Computed values

La3Cu3Sb4 [I-43d], -0.75% biaxial strain in the (110) plane; DFT-HSE06; theoretical smallest direct gap: 0.559 eV; median energy of the optical transitions: 2.632 eV
SiS₂ [No. 140], constrained to the SiSe₂ lattice; HSEsol; theoretical smallest direct gap: 4.340 eV; hole mass (harmonic mean over directions): 2.182 m_e
Zn₃MgS₃Te [No. 156]; DFT-HSE06; theoretical smallest direct gap: 1.331 eV; hole mass (harmonic mean over directions): 0.326 m_e
Mo₄Te₅S₃ [No. 8]; TM; theoretical smallest direct gap: 1.023 eV